Calculated properties

The reaction O-SiH(NMe2)2* + H2O + H2O → O-SiH(NMe2)(OH)* + HNMe2 + H2O (co-reactant's ligand exchange; following O-H* + SiH(NMe2)3 → O-SiH(NMe2)2* + HNMe2; the grafted Si is bonded to one O of the surface) on α-cristobalite SiO2(101) with 4.9 single silanols per nm² (1.63 nm² cell) was studied in transition-state theory on ωB97M-V//r2SCAN+rVV10 (remark: r2SCAN+rVV10 missed its lab check on barriers; the products lie above the transition state), where its log₁₀ of the first-order rate constant for reaction from the adsorbed state, in s⁻¹, at 100 °C equals -3.5, its log₁₀ of the first-order rate constant for reaction from the adsorbed state, in s⁻¹, at 200 °C equals -0.5, its log₁₀ of the first-order rate constant for reaction from the adsorbed state, in s⁻¹, at 300 °C equals 1.4 and its log₁₀ of the first-order rate constant for reaction from the adsorbed state, in s⁻¹, at 400 °C equals 2.7.
the ligand redistribution BBr3(g) + BH3(g) → BHBr2(g) + BH2Br(g) was studied in ωB97X-D3(BJ), where its entropy of the singlet transition state for step 1 of 2 relative to the separated reactants at 298 K and 1 bar equals -129.7 J/(mol K) and its ZPE correction to the TS enthalpy relative to the isolated reactants (singlet surface, step 1 of 2) equals 8.4 kJ mol⁻¹.
The reaction Ga (adatom) + Al (top layer) → Ga (top layer) + Al (adatom) (an adatom's exchange into the top layer) on clean (11-20)-oriented AlN surface (1.07 nm² supercell) was studied in rev-vdW-DF2//r2SCAN+rVV10 (remark: not checked against measurements), where its barrier height equals 2.70 eV and its activation energy for the back reaction equals 0.89 eV.
Within r2SCAN ΔSCF, Sb on Ga's site in wurtzite GaN (P63mc) (charge +2, atom: Ga with 4 N at 1.92 to 2.01 Å, 3.3 Å from the defect) (remark: such values missed their lab check, which had only other elements) is found to have a ΔBE(Ga 2p) vs. defect-free bulk of 0.91 eV, an initial-state Ga 2p binding-energy shift with respect to the pristine crystal of 0.92 eV and a final-state term of the Ga 2p CLS (referenced to the defect-free bulk) of -0.01 eV.
the gas-phase oxidative addition Pt(CH3)2(cod) + SiH2Cl2 → PtH(SiHCl2)(CH3)2(cod) (cod: 1,5-cyclooctadiene) was studied in ωB97M-V//ωB97X-D3(BJ) (remark: this method missed its lab check on transition metals' reaction enthalpies), where its heat of reaction ΔH at 298 K equals -26.4 kJ mol⁻¹, its Gibbs free energy of the products relative to the reactants at 100 °C and 1 bar equals 42.9 kJ mol⁻¹, its Gibbs free energy of the products relative to the reactants at 200 °C and 1 bar equals 62.2 kJ mol⁻¹, its Gibbs free energy of the products relative to the reactants at 300 °C and 1 bar equals 81.4 kJ mol⁻¹ and its Gibbs free energy of the products relative to the reactants at 400 °C and 1 bar equals 100.5 kJ mol⁻¹.
Within r2SCAN+rVV10, a surface O atom (bonded to H and 2 Al; donating an H bond to O; 2.5 Å below the adsorbate-free surface's top heavy atom) beside intact adsorbed InCl3 on amorphous Al2O3 with 7.2 OH per nm² (coverage 0.90 per nm²) (remark: one small patch, and a learned potential made the glass; the surface is metastable, as it has a lower form; a bond of the surface opens) is found to have an O–H bond length of 1.00 Å, a distance from O to its nearest bonded Al neighbour of 1.79 Å, a longest O-Al bond distance of 1.80 Å and a donated H-bond length (H···O) of 1.74 Å.
β-Si3N4(10-10) with 0.8 HCl/nm² adsorbed on the bare surface (1.32 nm² supercell) was studied in rev-vdW-DF2//r2SCAN+rVV10 (remark: a rebuilt layer, which a real surface needn't reach), where its ΔV_vac relative to the unmodified surface, referenced to the bulk-like potential in the slab interior equals -0.15 eV.
the gas-phase dissociation Sn(tBu)(NMe2)3 → Sn(tBu)(NMe2)2 + NMe2 was studied in r2SCAN-D4//ωB97X-D3(BJ) (remark: not checked against measurements), where its BDE(0 K) equals 2.02 eV.
Within r2SCAN+rVV10, the reaction SiH3(NiPr2) → SiH2(NiPr2)* + H* (SiH3(NiPr2) = (diisopropylamino)silane) at a full inhibitor layer of butanethiol (bound by BuSH → C4H9S* + ½ H2; 5.9 per nm²), less one molecule per cell, on bare Mo(110) (1.54 nm² cell) (remark: not checked against measurements; the top may be a constrained point on the way into the layer) is found to have an ETS relative to the separated reactants of 0.70 eV.
breakdown of CCC already adsorbed on Al/Sc-terminated Al3Sc(111) into C2* and adsorbed C was studied in optB88-vdW//rev-vdW-DF2 (remark: not checked against measurements; an adsorbed atom has sunk below the surface; the surface itself rearranges), where its ΔEr (each adsorbed species calculated separately) equals -0.55 eV.
gaseous SnF3 (name: tin trifluoride) was studied in binary-encounter-Bethe (BEB) theory on Hartree-Fock orbitals with an ωB97M-V threshold (remark: not checked against measurements), where its total ionisation cross section σ_ion for 12 eV electrons equals 0.0383 Å², its total ionisation cross section σ_ion for 15 eV electrons equals 0.188 Å², its total ionisation cross section σ_ion for 20 eV electrons equals 0.806 Å², its total ionisation cross section σ_ion for 30 eV electrons equals 2.64 Å², its total ionisation cross section σ_ion for 50 eV electrons equals 4.55 Å² and its total ionisation cross section σ_ion for 70 eV electrons equals 5.35 Å².
Within ωB97M-V/C-PCM//B3LYP-D4 with no outer waters and a literature proton hydration energy, the aqueous equilibrium [Co(HO2)(H2O)5]⁺ ⇌ [Co(HO2)(OH)(H2O)4] + H⁺ (ligand, in any protonation state: peroxide) (remark: the same calculation in ωB97M-V/SMD missed its lab check) is found to have a −log₁₀ Ka (T = 25 °C) of 11.0.
strontium-doped ZrO2 in the polar Pca2_1 phase, Sr on 3.12% of cation sites with compensating V_O on 1.56% of O sites ((001) film, +1% biaxial strain, one Zr31SrO63 SQS) was studied in r2SCAN+rVV10, where its Z*(Sr), mean equals 2.64 e, its Z*(Zr), mean equals 5.34 e and its Z*(O), mean equals -2.67 e.
Within ωB97M-V//ωB97X-D3(BJ), the loss of O⁻ from InO(OH) on gas-phase electron attachment to leave neutral In(OH) (remark: not checked against measurements) is found to have a thermochemical threshold at 0 K of 0.76 eV.
An O atom (neighbours Ga at 1.93 Å (which has 4 O), Ga at 2.02 Å (4 O), Zn at 2.07 Å (5 O), In at 2.30 Å (5 O); 2.9 Å from the defect) at an O vacancy (charge +2; the missing O was bonded to 2 Ga and 1 Zn; nearest metals Zn at 2.2 Å, Ga at 2.3 Å, Ga at 2.6 Å, Zn at 3.3 Å and Zn at 3.5 Å) in a-In–Ga–Zn–O with cation ratio In:Ga:Zn = 1:2:1 (broadening = 1 eV, energy calibrated to expt. ZnO peak) was studied in r2SCAN with a full core hole (remark: not checked against measurements; a learned potential made the glass), where its X-ray absorption cross-section σ at O K-edge peak 1 of 2 equals 1.01 Mb and its O K-edge XAS peak cross-section (peak 2 of 2) equals 0.71 Mb.
Within r2SCAN-D4/SMD//B3LYP-D4, the aqueous cleavage of the Si-O bond of Si(CH3)-O at a corner of the cage Si4O6, whose other corners bear H (a cluster model of a low-k organosilicate) by HF (1 M etchant, 3 more waters treated explicitly, associative channel) (remark: this method missed its lab check) is found to have a reactant-complex free energy at 25 °C, referenced to the free reactants of 31.9 kJ mol⁻¹, a Gibbs free energy of the first transition state (Si-F bond formation and H transfer) relative to the separated reactants at 25 °C of 54.7 kJ mol⁻¹, a Gibbs energy of the addition intermediate at 25 °C measured from the isolated reactants of 50.1 kJ mol⁻¹ and a relative free energy of the product complex (PC) at 25 °C, with the sum of the isolated reactants set to zero of -52.6 kJ mol⁻¹.
N at the grain boundary of a Σ5 (001) twist bicrystal of fcc Cu (interstitial site, solute coverage 3.13 atoms/nm²) was studied in LAK + Landauer transport (remark: the same calculation in r2SCAN missed its lab check on pure metals' clean boundaries; may not be converged), where its solute-induced increase in specific grain boundary resistance equals 0.462 fΩ m², its RA product equals 0.618 fΩ m², its mean electron reflectance equals 40.5 % and its Landauer conductance per unit area equals 0.6559 ×10¹⁵ S/m².
the aqueous cleavage of the Si-C bond of Si(OH)2F-CH3 (a cluster model of a low-k organosilicate) by acid hydrolysis with H3O⁺ (3 further explicit waters, etchant at 1 mol/L, an alternative to the lowest path found, direct path with no adduct) was studied in PBE0-D3(BJ)/SMD//B3LYP-D4 (remark: this method missed its lab check; probably too high, as the hydronium must stay beside the bond), where its Gibbs free energy barrier at 25 °C (largest rise from the reactants or any preceding minimum) equals 191.1 kJ mol⁻¹.
Within optB88-vdW//rev-vdW-DF2, SiBrI3* on the Si-terminated hexagonal MoSi2(10-11) surface (remark: the same calculation in rev-vdW-DF2 missed its lab check on binding energies) is found to have a harmonic ΔG_ads at 200 °C, 10 Pa of 0.52 eV, a harmonic ΔG_ads at 300 °C, 10 Pa of 0.79 eV and a harmonic ΔG_ads at 400 °C, 10 Pa of 1.06 eV.
Within r2SCAN+rVV10, AlN (wurtzite), Sc content 50% of all cation sites, adjacent basal planes filled in turn by Sc (fully relaxed Al24Sc24N48 supercell) is found to have an average QTAIM atomic charge of Sc of 1.85 e, an average QTAIM atomic charge of Al of 2.48 e and an average QTAIM atomic charge of N of -2.17 e.
N on the O site paired with the Zn vacancy in ZnO (zinc monoxide) (charge 0, spin 1/2, about C1 symmetry, nucleus: O with 4 Zn at 1.96 to 2.02 Å, 3.0 Å from the atom with the most spin) was studied in hybrid DFT (HSE06) (remark: this charge is never the stable one), where its isotropic ¹⁷O hyperfine constant A_iso equals -13.3 MHz, its electron–nuclear dipolar coupling constant T for ¹⁷O (A∥ = A_iso + 2T) equals -3.11 MHz, its e²qQ/h for ¹⁷O equals -0.41 MHz, its η equals 0.73, its ∫(ρ↑ − ρ↓) dV over the atom's Voronoi cell equals 0.018 electrons and its l = 0 projected spin population in the atom's PAW sphere equals 0.002 electrons.
Within LAK ΔSCF on r2SCAN geometries, a Ga atom (neighbours O at 1.81, 1.82, 1.82 and 1.92 Å; nearest metal Zn at 2.89 Å; 2.36 Å from the defect) at interstitial H (charge +1; as a hydroxyl; nearest metals Ga at 2.4 Å, Zn at 2.6 Å, Ga at 2.6 Å, In at 2.7 Å and In at 2.7 Å) in amorphous InGaZnO4 (cooled at 270 K/ps) (remark: not checked against measurements; a learned potential made the glass; without the cell's charged background, about 0.2 eV higher per unit of positive charge) is found to have a gallium 2p core-level binding energy minus its mean value in the film without defects of 0.21 eV.
Within r2SCAN+rVV10, wurtzite AlN doped with 8.33% Gd on the cation sites ((0001) epitaxial film, +2% biaxial strain, alloy modeled by one Al44Gd4N48 SQS, polarization reversal of 48 formula units along the lowest path found without constraints) (remark: not checked against measurements) is found to have a barrier height for polarization switching of 67.3 meV per formula unit.
Within DFT (r2SCAN), an In atom (bonded to 6 O; to 5 O without the defect; 3.98 Å from the defect) at an O vacancy holding one H (charge -1; as H on metal; the missing O was bonded to 3 In; nearest metals In at 2.1 Å, In at 2.4 Å, In at 2.5 Å, In at 3.2 Å and In at 3.6 Å) in amorphous In2O3 (remark: such values missed their lab check, which had only other elements; a learned potential made the glass; it may ionize in a larger cell; metals trap two of the electrons, and in HSE06 such forms are almost never as stable as charge +1; includes a lasting rearrangement of the glass) is found to have a nuclear quadrupole interaction constant C_Q(¹¹⁵In) of -298 MHz and a quadrupole asymmetry parameter η of 0.66.
GaMe3 adsorbed on Si(111), with one CH3 on each top Si atom (associative (non-dissociative) adsorption at 0.87 nm⁻²) was studied in r2SCAN+rVV10 (remark: not checked against measurements), where its Ead (negative values indicate attraction to the surface) equals -0.44 eV.
single Ag atom on free-standing ML 1H-MoS2 with one empty S column was studied in RPBE on r2SCAN+rVV10 geometries (remark: the same calculation in r2SCAN+rVV10 missed its lab check), where its binding energy at the global-minimum site with respect to the free atom, positive if bound equals 1.37 eV, its ETS (through-sheet penetration, free atom = 0) equals 3.27 eV, its energy at the most stable site relative to an adatom on the pristine sheet equals -1.21 eV and its energy of the penetration transition state referenced to the adatom on the pristine sheet equals 3.42 eV.
Within r2SCAN+rVV10//rev-vdW-DF2, the bond scission of adsorbed BH2 that gives BH* and H* on ruthenium (0001) (remark: the same calculation in rev-vdW-DF2 missed its lab check) is found to have an ETS − EIS, with the adsorbed reactant as initial state of 0.23 eV.
Within DD-RSH-CAM, Al on the Ge site in alpha-quartz germanium(IV) oxide (remark: this method missed its lab check on levels) is found to have a zero-phonon line energy E_ZPL for capture of an electron by the defect with charge 0 of 5.17 eV, a relaxation energy for electron capture in charge state 0 of 1.70 eV, a mean phonon energy ħω for electron capture at q = 0 of 69 meV, a Huang–Rhys factor S (lower bound, electron capture, q = 0) of 24.5, a classical activation energy for non-radiative electron capture by a centre of charge 0 of 1.76 eV and an Eem (radiative e⁻ capture, initial charge 0) of 3.47 eV.
Within scalar-relativistic PBE0, an isolated pair of neutral Cu and Hf atoms (lowest electronic state found, relative to the separate atoms) (remark: not checked against measurements; lacks spin-orbit coupling, which matters here) is found to have a V(r = 1.6 Å) of 7.576 eV, a V(r = 1.8 Å) of 2.333 eV, a V(r = 2 Å) of -0.002 eV and a V(r = 2.2 Å) of -1.102 eV.
The initial uptake of SiHCl3 with no inhibitor on H-terminated Si(100)-(2×1) (one H per dimer atom) vs. a-SiO2 (4.1 OH/nm²) (10 Pa precursor partial pressure) was studied in transition-state theory on ωB97M-V//r2SCAN+rVV10 (no better than guessing on published processes) (remark: r2SCAN+rVV10 missed its lab check on sticking probabilities; first steps on ideal surfaces, not a film's selectivity; one patch of a glass that a learned potential made; the limits are for a further step that takes 1 s or no time; the slab has a lower form; this approach missed its lab check on selectivity), where its lower bound for the base-10 logarithm of the ratio of uptake rates on H-passivated Si versus SiO2 at 400 °C equals -9.5, its lower bound for the base-10 logarithm of the ratio of uptake rates on H-passivated Si versus SiO2 at 500 °C equals -7.9, its lower bound for the base-10 logarithm of the ratio of uptake rates on H-passivated Si versus SiO2 at 600 °C equals -6.8, its upper bound on log10 of the ratio of the uptake rate on H-terminated Si to that on SiO2 at 400 °C equals -7.0, its upper bound on log10 of the ratio of the uptake rate on H-terminated Si to that on SiO2 at 500 °C equals -5.8 and its upper bound on log10 of the ratio of the uptake rate on H-terminated Si to that on SiO2 at 600 °C equals -4.8.
A C atom (bonded to H, N and C, and to W of the surface; one of 2 alike) of intact adsorbed pyrrole on W(110) (clean surface) (0.88 nm⁻² coverage) was studied in r2SCAN on r2SCAN+rVV10 geometries, where its Bader charge on C in the ground state equals 0.04 e, its q_Bader(C) with the core hole (hole charge included) equals -0.83 e and its adsorbate's uptake of Bader electrons in response to core ionisation (overstates the charge transfer) equals 0.80.
gaseous Si(NEtMe)(OMe)3⁺ (doublet, cation of: (ethylmethylamino)trimethoxysilane) was studied in ωB97X-D3(BJ), where its Hirshfeld charge of the silicon atom equals 0.59 e, its Hirshfeld partial charge on the ethylmethylamino group equals 0.57 e, its net charge of each methoxo ligand from Hirshfeld analysis equals -0.05 e, its Si Hirshfeld spin population equals 0.03, its Hirshfeld spin on the ethylmethylamide ligand equals 0.93 and its Hirshfeld spin population on each methoxy ligand equals 0.